With r²SCAN, we obtain for FeNi6As (P4/mmm) a magnetic polarization J of 0.88 T and a spin polarization at EF of -47 %.